compound & space group & system & theory & result \\
\hline
ScIn2N3 & Cc & Pb substituting for In (site 2 of 2), 1 in 12 & PET-OMat-S (machine-learned potential) & substitution energy E_sub 1.73 eV \\
monoclinic TiBaF5 & C2/c, monoclinic & neutral H in an interstitial position (H(i)), supercell of 42 atoms & SCAN+rVV10 & computed widest gap in the density of states around E_F 2.519 eV; computed electronic gap between occupied and empty levels 0.000 eV \\